DFT results

formula	space group	system	functional	remark	result
CHCCHCCO* → CHCCHC* + CO* on Rh(100)	-	-	r²SCAN+rVV10//rev-vdW-DF2	not checked against measurements	ΔE of reaction with adsorbates at infinite separation -0.88 eV
Si0.5Ge0.5(100) with each dimer bearing OH at its Si end and H at its Ge end, on alternating sides from dimer to dimer along the row	-	band of the antisymmetric N-C stretch of CH3 bonded to N (3 modes per cell) at the reacting site after the step O-H* + Hf(NMe2)4 → O-Hf(NMe2)3* + HNMe2, 1.2 nm² cell	rev-vdW-DF2	one random arrangement of the alloy; the product may have lower forms	bond length averaged over the stretching bonds 1.452 Å
CH2 on acac-precovered Ru(0001) (2.5 acac/nm²)	-	1.59 nm² cell, acac: acetylacetonate	r²SCAN+rVV10//rev-vdW-DF2	the same calculation in rev-vdW-DF2 missed its lab check on clean surfaces	formation energy ΔEf with respect to gaseous CH4 and H2 0.54 eV
adsorbed SiHCl3 on Ni–Si-terminated NiSi(010) (lattice constants ordered b < a < c)	-	-	detailed balance with unit sticking on optB88-vdW//rev-vdW-DF2	the same calculation in rev-vdW-DF2 missed its lab check on binding energies; some starts fell apart, so it may be short-lived	log10(kd/s⁻¹) for desorption at 200 °C 7.0; log10(kd/s⁻¹) for desorption at 300 °C 8.7; log10(kd/s⁻¹) for desorption at 400 °C 9.9
hydroxylated monoclinic HfO2(001), with 7.6 bridging OH per nm², then modified (OH replaced by Br: 5.7 per nm²)	-	recoil ejection of HfBr from the surface, kick along the outward normal to the group HfBr as a whole with ligands that it shared with its neighbours, which has 4 Hf-O, 1 Hf-Br and 1 Br-Hf bonds to the surface and whose Hf lies 2.67 Å below the highest atom, 1.06 nm² cell at 0 K	r²SCAN molecular dynamics	not checked against measurements; may be off, as the trajectory didn't conserve energy well; it passes close to another atom; the threshold for a recoil of one of its atoms alone could be quite different	threshold recoil energy for ejection of Hf as HfBr2O 15.6 eV
amorphous In-Ga-Zn oxide (In:Ga:Zn = 3:1:1)	-	O atom (bonded to 2 In and 2 Zn; to 2 In and 1 Zn without the defect; 2.62 Å from the defect) at an O vacancy holding one H (charge -1; as H on metal; the missing O was bonded to 2 In and 2 Zn; nearest metals Zn at 1.7 Å, In at 1.9 Å, Zn at 2.2 Å, In at 2.4 Å and Zn at 3.3 Å)	DFT-r2SCAN	not checked against measurements; a learned potential made the glass; it may ionize in a larger cell; metals trap two of the electrons, and in HSE06 such forms are almost never as stable as charge +1; without the cell's charged background, about 0.2 eV higher per unit of positive charge; with the core hole its sign may differ	O 1s BE shift (initial state only) vs. mean O BE of the defect-free film 0.08 eV; initial-state O 1s core-level shift (CLS) from the same atom's binding energy in the pristine structure 0.26 eV
otherwise H-covered Si(110)	-	band of the symmetric C-H stretch of CH3 bonded to Si (mixed with the symmetric C-H stretch of CH3 bonded to Ga; one mode per cell) at the reacting site after the step Ga(CH3)3(g) → Ga(CH3)2* + CH3* (at two bonded surface atoms (bare Si and bare Si)), 1.3 nm² cell	r²SCAN+rVV10	the product may have lower forms	bond length averaged over the stretching bonds 1.094 Å; longitudinal interatomic force constant (Cartesian IFC) of the bond 30.0 eV/Å²; weight of the assigned motion in the band 58 %
CoSi	P213	interstitial P, most stable site, P takes a site of Si and pushes that atom out, P next to 6 Co and 2 Si, one Si atom moved from its own site to a site of Co, host Co displaced off the lattice sites, P taken from P2 gas	r²SCAN+rVV10 on rescaled r²SCAN geometries	not checked against measurements	solution energy without ZPE correction 4.83 eV; impurity solution energy after r2SCAN zero-point correction 4.88 eV
amorphous In-Zn mixed oxide with a molar In-to-Zn ratio of 2:1	-	In atom (bonded to 6 O; 3.94 Å from the defect) at an O vacancy holding one H (charge +1; as H on metal; the missing O was bonded to 3 In and 1 Zn; nearest metals Zn at 2.0 Å, In at 2.1 Å, In at 2.2 Å, In at 2.8 Å and In at 3.5 Å)	HSE06 on r²SCAN geometries	such values missed their lab check, which had only other elements; a learned potential made the glass	¹¹⁵In C_Q 235 MHz
Fe/Cu(100) (single adatom)	-	-	r²SCAN+rVV10	-	exchange-reaction energy with a surface atom -0.236 eV
amorphous HfO2 on single-layer WSe2	-	Se atom (bonded to 3 W at 2.51 to 2.52 Å; 3.1 Å from the defect's centre; 1.6 Å into the monolayer WSe2 from the interface) at an O dangling bond (backed by two Hf) with F in place of the O (charge 0; 1.4 Å into the amorphous HfO2 from the interface) in a stack	HSE06 on HSE06+D3(BJ) geometries	one small model of the interface	ground-state intrinsic atomic orbital charge q_IAO of Se -0.12 e
Cs adatom on freestanding 1T-PtSe2 (monolayer) with an isolated Pt vacancy	-	where it lands from below	r²SCAN+rVV10	-	Bader charge of Cs 0.86 e; Hirshfeld-partitioned spin magnetization on Cs 0.01 μ_B; N↑ − N↓ 1 μ_B; shortest Cs-Se distance 3.69 Å; shortest Cs-Pt distance 3.71 Å
β-Si3N4(0001) (6.0 NH2/nm², 6.0 NH/nm²)	-	Ti atom (in Cl3H5HfN3Ti; bonded to 2 N and 3 Cl, and to N of the surface) of the adsorbed product of the step Hf-N-H* + TiCl4 → Hf-N-TiCl3* + HCl (earlier: HfCl4 binds at N-H and loses Cl as HCl, then NH3 replaces the grafted group's Cl with NH2, releasing HCl (three times)), coverage 0.67 per nm²	r²SCAN ΔSCF on r²SCAN+rVV10 geometries	not checked against measurements; the product may have lower forms; less sure, as electrons probably drifted into a level that the hole pulls down; less sure for a transition metal in a compound	Ti 2p3/2 XPS peak shift in binding energy, referenced to Ti with 4 bonded Cl neighbours in TiCl4 vapour -4.34 eV; final-state effect on the Ti 2p3/2 core-electron binding energy shift from Ti bonded to 4 Cl in gaseous TiCl4 -1.35 eV
W-substituted InGaZnO4 (R3m, 25% of the Ga sublattice, 3.1×10²¹ cm⁻³)	-	crystal with Ga and Zn in separate layers, periodic array of neutral dopants, at the undoped r2SCAN lattice, site symmetry m, no spin-orbit coupling	HSE06 on r²SCAN geometries	not checked against measurements; another form is close in energy, and other methods may prefer it; unreliable, as the coarse k-mesh may polarize the carriers falsely; dopant states pin the Fermi level, so the carrier count is an estimate	minority-minus-majority spin splitting of the valence band maximum (VBM) 0.074 eV; CBM spin splitting (minority − majority) 0.718 eV
PbF2 bulk phase	Fm-3m	etch reaction PbF2(s) + HNMe2(g) → PbF(NMe2)(g) + HF(g)	HSE06-D3(BJ)//r²SCAN+rVV10	only r2SCAN+rVV10 has a lab check's verdict	overall reaction energy, normalized per atom removed 3.12 eV
single Cu adatom on Al(111) with Sn in a quarter of its top layer	-	-	transition-state theory on PBEsol with r²SCAN+rVV10's prefactor	not checked against measurements; the adatom is metastable, as it's lower once it enters or rearranges the surface; the added element's arrangement is assumed	adatom hop rate per path along the easy diffusion direction at 25 °C 190 s⁻¹; adatom hop rate per path along the easy diffusion direction at 100 °C 22000 s⁻¹; adatom hop rate per path along the easy diffusion direction at 250 °C 5.1e+06 s⁻¹; adatom hop rate per path along the easy diffusion direction at 400 °C 1e+08 s⁻¹
diamond-cubic Ge	Fd-3m	S on Ge's site next to a vacancy of Ge, at the measured lattice, charge 0, atom: Ge with 3 Ge at 2.49 to 2.50 Å, 2.0 Å from the defect	r²SCAN ΔSCF	such values missed their lab check; the ground state's spin is unsure; one k-point can split like atoms by about 0.3 eV	Ge 2p core-level shift (CLS) referenced to the ideal bulk crystal -0.80 eV; Ge 2p initial-state CLS vs. defect-free bulk -0.79 eV; ΔEB(Ge 2p) due to final-state effects (vs. the pristine host) -0.01 eV
amorphous Ga-Zn mixed oxide with a molar Ga-to-Zn ratio of 1:2	-	Zn atom (bonded to 4 O; 3.13 Å from the defect) at interstitial H (charge -1; as H on metal; nearest metals Zn at 1.7 Å, Ga at 1.7 Å, Zn at 2.7 Å, Zn at 3.0 Å and Zn at 3.1 Å)	DFT-r2SCAN	not checked against measurements; a learned potential made the glass; usually not the lowest form at this charge; without the cell's charged background, about 0.2 eV higher per unit of positive charge; with the core hole its sign may differ	Zn 1s BE shift (initial state only) vs. mean Zn BE of the defect-free film -0.35 eV; initial-state Zn 1s core-level shift (CLS) from the same atom's binding energy in the pristine structure 0.18 eV
chlorinated rutile TiO2(110), with 2.6 terminal Cl and 2.6 bridging Cl per nm²	-	F atom (bonded to 2 Ti of the surface) of reacted F2 (split into 2 × F (on Ti)), coverage 0.87 per nm²	HSE06 ΔSCF on r²SCAN+rVV10 geometries	its lab check passed, but had no case like this; other products may be lower	binding energy Eb of the fluorine 1s level with respect to the vacuum level of the surface without adsorbates (calibrated to one measured line) 691.18 eV
bixbyite Y2O3	-	point defect Hf_Y, charge 0, spin 1/2, on the Y site with 6 O at a mean 2.28 Å, about C1 symmetry, nucleus: Y with 6 O at 2.24 to 2.38 Å, 3.82 Å from the atom with the most spin	PBEsol on HSE06 geometries	-	Voronoi atomic spin population ρ 0.141 electrons
added chlorine atom in amorphous W64B20N16	-	mean over cells, without zero-point energy	PBEsol on rescaled r²SCAN geometries	not checked against measurements; a most stable site has a host atom moved to another place, and a lower one may have been missed; an unconverged hop may be higher; leaves out a cell with no converged saddle; for H in metallic glasses such barriers are mostly above the measured ones; a learned potential made the glass	diffusivity activation energy (Ea) 4.30 eV
O(Hf)2 dangling-bond defect near the a-HfO2/ML-MoS2 interface	-	1.5 Å into the amorphous HfO2 from interface 2	HSE06+D3(BJ)	one site in one model; a metastable level; this method missed its lab check	CTL (+1/0) referenced to the VBM of single-layer MoS2 0.59 eV; CTL (0/-1) referenced to the VBM of single-layer MoS2 0.50 eV
a Si vacancy near the interface of SiO2 on Si(111)	-	3.8 Å into the Si from interface 2, at a site bonded to 4 Si	TASK	one site in one model; a nearby site is lower; a lower state of another sort isn't counted; the same calculation in HSE06 missed its lab check	-1/-2 CTL with respect to the VBM of Si 0.87 eV
Cu at the Σ9 symmetric tilt boundary with GB plane (114) and tilt axis [1-10] in bcc W	-	substituting on the most open W site, one solute atom per 0.85 nm²	DFT-r2SCAN	this method missed its lab check	E_seg vs. substitutional solute in bulk W (E_seg < 0: segregation favored) -0.46 eV
single Hf atom on freestanding 1H-MoTe2 monolayer with one Te vacancy in the top Te layer	-	-	r²SCAN+rVV10	this method missed its lab check	Eb at the lowest-energy site, relative to the free atom (positive = bound) 7.16 eV; transition-state energy for penetration relative to the free atom -4.96 eV; ΔE at the most stable site vs. bulk Hf -0.48 eV; relative energy of the pass-through transition state (zero: Hf atom in its bulk) 1.73 eV; energy of the most strongly bound site measured from the adatom state on the pristine sheet -5.02 eV; transition-state energy for passing through the sheet, relative to an adatom on the pristine sheet -2.81 eV
zinc-blende InP	-	point defect P_In, charge 0, C3v symmetry, local vibrational mode: the 2nd highest of 6, mostly of atoms other than the defect's P, 2-fold degenerate, in a phonon gap	RPBE at r²SCAN's lattice	its lab check passed, but had no case like this	harmonic vibrational frequency (64-site supercell, single k-point) 283 cm-1
(0001) surface of α-quartz SiO2 at 9.7 F nm⁻², after substitution of 0.7 O nm⁻² by 2 F apiece	-	reaction O(surface) + 2 HF(g) → 2 F(surface) + H2O(g), 1.44 nm² cell	r²SCAN+rVV10	not checked against measurements	mean differential reaction energy over the range from zero to this coverage -0.77 eV
Ta2C	P-3m1	dissolved Pt, rich limits set by the pure elements or spontaneous vacancies, ignoring other compounds	PBEsol on r²SCAN geometries	not checked against measurements; this route is in doubt	equilibrium interstitial diffusion activation energy Q in the Ta-rich limit, measured from its lowest-energy site 6.47 eV; equilibrium interstitial diffusion activation energy Q in the C-rich limit, measured from its lowest-energy site 7.47 eV
amorphous In-Ga mixed oxide with a molar In-to-Ga ratio of 1:1	-	O atom (bonded to 2 In and 1 Ga at 1.83 to 2.18 Å), defect-free, quenched sample 7	DFT-r2SCAN	such values missed their lab check; a learned potential made the glass	C_Q(¹⁷O) 2.98 MHz; EFG tensor asymmetry 0.39
rhombohedral perovskite LaAlO3	-	point defect Co_Al, net spin 3 μB at charge -1 and 2 μB at charge -2	DD-r²SCAN	-	ΔQ (-1/-2) 2.21 amu^½ Å; peak atomic displacement for the -1/-2 charge-state pair 0.08 Å
CH-for-Se substitution in a free-standing octahedral (1T) HfSe2 monolayer	-	-	rev-vdW-DF2	-	preferred charge state when the Fermi level lies at the middle of the band gap -1 e
protonolysis reaction Ta(CH3)3Cl2(g) + N2H4(g) → Ta(NH2NH)(CH3)3Cl(g) + HCl(g)	-	-	PBE0-D3(BJ)//ωB97X-D3(BJ)	the same calculation in ωB97M-V missed its lab check on activation energies; one step's saddle wasn't found in DFT	singlet TS enthalpy at 298 K with respect to the isolated reactants (step 2 of 2) -13.8 kJ/mol